## low-density a-InGaZnO4 (ρ = 5.53 g/cm³), O atom (bonded to 4 In; 3.21 Å from the defect) at an O vacancy holding two H (charge 0; as two H on metals; the missing O was bonded to 2 In, 1 Ga and 1 Zn; nearest metals Ga at 1.7 Å, Zn at 2.1 Å, In at 2.5 Å, In at 2.8 Å and Ga at 2.9 Å)
LAK on r2SCAN geometries results
remark: such values missed their lab check; a learned potential made the glass
quadrupole coupling C_Q of ¹⁷O: 2.61 MHz